Calculated properties

Within r2SCAN on HSE06 geometries, F$_{\mathrm{N}}$-V$_{\mathrm{Ga}}$ in gallium nitride (charge 0, spin 1/2, about C1 symmetry, nucleus: Ga with 4 N at 1.94 to 1.95 Å, 4.74 Å from the atom with the most spin) (remark: rough, as it's sensitive to the k-mesh; the isotropic part lacks core polarization; in a test radical the isotropic part was over 25% off the all-electron value) is found to have a ⁶⁹Ga isotropic hyperfine coupling of 6.13 MHz and a b(⁶⁹Ga) (axial hf term, A∥ = a + 2b) of 1.80 MHz.